Computed values

- amorphous multicomponent oxide with In, Ga and Zn cations in a mole ratio of 3:2:1, O atom (neighbours Ga at 1.94 Å (which has 5 O), Ga at 2.08 Å (6 O), In at 2.14 Å (6 O), In at 2.29 Å (6 O)), defect-free, melt-quenched sample 5, broadened by 1 eV, energy scale aligned to the experimental peak of ZnO: LAK with a full core hole on r2SCAN geometries (remark: such values missed their lab check; a learned potential made the glass) onset of the O K-edge absorption (where the cross-section reaches 0.25 Mb) 532.61 eV, centroid of the O K-edge absorption (over 528 to 548 eV) 538.57 eV, peak energy of the O K-edge absorption (1st of 3 peaks) 534.6 eV, peak energy of the O K-edge absorption (2nd of 3 peaks) 537.6 eV, peak energy of the O K-edge absorption (3rd of 3 peaks) 539.0 eV
- InGaZnO4 in a low-density amorphous state at 5.24 g/cm³, mean spectrum of 64 random O atoms, no defects present, broadening width 1 eV, energy scale anchored to the peak measured in ZnO: r2SCAN with a full core hole (remark: such values missed their lab check; a learned potential made the glass) onset of the O K-edge absorption (where the cross-section reaches 0.25 Mb) 532.01 eV, centroid of the O K-edge absorption (over 528 to 548 eV) 538.52 eV, peak energy of the O K-edge absorption (the only peak) 534.4 eV
- amorphous multicomponent oxide with In, Ga and Zn cations in a mole ratio of 2:3:1, O atom (neighbours Zn at 2.00 Å (which has 5 O), Zn at 2.02 Å (5 O), In at 2.14 Å (6 O), In at 2.21 Å (6 O)), defect-free, melt-quenched sample 5, broadened by 1 eV, energy scale aligned to the experimental peak of ZnO: r2SCAN with half a core hole (remark: such values missed their lab check; a learned potential made the glass) onset of the O K-edge absorption (where the cross-section reaches 0.25 Mb) 531.31 eV, centroid of the O K-edge absorption (over 528 to 548 eV) 538.60 eV, peak energy of the O K-edge absorption (1st of 4 peaks) 532.5 eV, peak energy of the O K-edge absorption (2nd of 4 peaks) 538.1 eV, peak energy of the O K-edge absorption (3rd of 4 peaks) 541.0 eV, peak energy of the O K-edge absorption (4th of 4 peaks) 546.9 eV
- non-crystalline In-Zn oxide of metal composition In:Zn = 2:1, O atom (neighbours In at 2.11 Å (which has 6 O), In at 2.11 Å (5 O), In at 2.20 Å (6 O)), defect-free, melt-quenched sample 4, broadened by 1 eV, energy scale aligned to the experimental peak of ZnO: r2SCAN with a full core hole (remark: such values missed their lab check; a learned potential made the glass) onset of the O K-edge absorption (where the cross-section reaches 0.25 Mb) 531.59 eV, centroid of the O K-edge absorption (over 528 to 548 eV) 538.10 eV, peak energy of the O K-edge absorption (1st of 2 peaks) 533.4 eV, peak energy of the O K-edge absorption (2nd of 2 peaks) 537.1 eV
- amorphous multicomponent oxide with In, Ga and Zn cations in a mole ratio of 5:1:6, O atom (neighbours Zn at 2.01 Å (which has 5 O), In at 2.13 Å (5 O), In at 2.15 Å (6 O), In at 2.55 Å (5 O)), defect-free, melt-quenched sample 6, broadened by 1 eV, energy scale aligned to the experimental peak of ZnO: LAK with a full core hole on r2SCAN geometries (remark: such values missed their lab check; a learned potential made the glass) onset of the O K-edge absorption (where the cross-section reaches 0.25 Mb) 531.64 eV, centroid of the O K-edge absorption (over 528 to 548 eV) 538.02 eV, peak energy of the O K-edge absorption (1st of 3 peaks) 533.5 eV, peak energy of the O K-edge absorption (2nd of 3 peaks) 537.2 eV, peak energy of the O K-edge absorption (3rd of 3 peaks) 539.3 eV
- non-crystalline Ga-Zn oxide of metal composition Ga:Zn = 1:1, O atom (neighbours Zn at 1.89 Å (which has 3 O), Zn at 1.91 Å (3 O), Zn at 1.95 Å (4 O), Zn at 2.13 Å (4 O); 2.73 Å from the defect) at an O vacancy (charge +2; the missing O was bonded to 1 Ga and 2 Zn; nearest metals Ga at 2.3 Å, Zn at 2.4 Å, Zn at 2.9 Å, Ga at 2.9 Å and Ga at 3.1 Å), broadening of 1 eV, energy axis shifted so the ZnO peak matches experiment: LAK with a full core hole on r2SCAN geometries (remark: such values missed their lab check; a learned potential made the glass) onset of the O K-edge absorption (where the cross-section reaches 0.25 Mb) 531.77 eV, centroid of the O K-edge absorption (over 528 to 548 eV) 538.54 eV, peak energy of the O K-edge absorption (1st of 2 peaks) 533.0 eV, peak energy of the O K-edge absorption (2nd of 2 peaks) 536.6 eV
- amorphous In-Ga-Zn oxide (In:Ga:Zn = 1:4:1), O atom (neighbours Ga at 1.86 Å (which has 4 O), Ga at 1.91 Å (5 O), In at 2.17 Å (5 O)), defect-free, quenched sample 3, 1 eV broadening, energy scale calibrated to ZnO's measured peak: r2SCAN with a full core hole (remark: such values missed their lab check; a learned potential made the glass) onset of the O K-edge absorption (where the cross-section reaches 0.25 Mb) 532.05 eV, centroid of the O K-edge absorption (over 528 to 548 eV) 538.81 eV, peak energy of the O K-edge absorption (1st of 3 peaks) 534.7 eV, peak energy of the O K-edge absorption (2nd of 3 peaks) 539.6 eV, peak energy of the O K-edge absorption (3rd of 3 peaks) 546.0 eV
- amorphous multicomponent oxide with In, Ga and Zn cations in a mole ratio of 2:1:3, O atom (neighbours Zn at 1.94 Å (which has 4 O), Zn at 1.94 Å (5 O), Zn at 2.10 Å (4 O), In at 2.19 Å (6 O)), defect-free, melt-quenched sample 6, broadened by 1 eV, energy scale aligned to the experimental peak of ZnO: r2SCAN with a full core hole (remark: such values missed their lab check; a learned potential made the glass) onset of the O K-edge absorption (where the cross-section reaches 0.25 Mb) 531.81 eV, centroid of the O K-edge absorption (over 528 to 548 eV) 538.80 eV, peak energy of the O K-edge absorption (1st of 2 peaks) 533.7 eV, peak energy of the O K-edge absorption (2nd of 2 peaks) 536.9 eV